Simulation summary

compound & system & functional & remark & E_ads of the reactant (negative if bound) [eV] & energy of reaction (infinitely separated reactants to product) [eV] \\
\hline
hydroxylated α-cristobalite SiO₂(101) (4.9 OH/nm², single silanols) & etch step (*O)3SiF + H2O(g) → (*O)2SiF(OH) + *OH (H2O breaking the Si-O back bond; biaxially strained by -4%), 1.50 nm² cell & HSE06-D3(BJ)//r²SCAN+rVV10 & not checked against measurements & -0.66 & -0.24 \\